Computed values

formula, space group, system, method, remark, result
ordered Cd0.5Zn0.5Te, P3m1, "neutral Cu_i defect, simulation box of 36 atoms", DFT (PBEsol), -, maximum atomic displacement in the host lattice 0.082 Å
Bi4S4BrCl3, Pm, -, PBE+D3(BJ), -, hole effective mass m_h* harmonically averaged over directions 0.735 m0; BiSBr–BiSCl mixing energy (Pnma endmembers as reference) 1.632 meV atom⁻¹
NbW2CrP2, P4mm, "Mn substituting for Nb, 1 in 4", DFT (PBE), "doubtful: the cell, or its vacuum, may be too small for this result", average of the 14 shortest interatomic distances from the doping site 2.791 Å
rocksalt MgS, -, "As_S defect, doped with 12.5% arsenic", PBEsol+D3, -, theoretical widest gap in the density of states around E_F 1.551 eV; theoretical energy gap between occupied and unoccupied states 0.000 eV
InSe, -, two-dimensional structure, r2SCAN+D4, -, ionization energy 6.28 eV
TiAgAl2, P4/mmm, -, r2SCAN+D3(BJ)-ATM, -, single-crystal elastic constant C13 105.0 GPa; single-crystal elastic constant C33 141.6 GPa; single-crystal elastic constant C44 86.69 GPa; polycrystalline Poisson's ratio ν (Hill average) 0.298; polycrystalline longitudinal elastic wave velocity v_l 5.982 km/s; transverse wave speed c_T in a polycrystalline solid 3.210 km/s
In3Ga2AlP6, P3m1, "neutral Va_P defect (site 2 of 6), simulation box of 36 atoms", PBE0, doubtful, theoretical widest gap in the density of states around E_F 0.756 eV; total spin magnetic moment of the cell 1 μ_B; largest local magnetic moment (spin contribution) 0.101 μ_B
rock-salt YN, Fm-3m, "(001) surface, 4.9 Å film", DFT-LDA, -, electron affinity χ 2.70 eV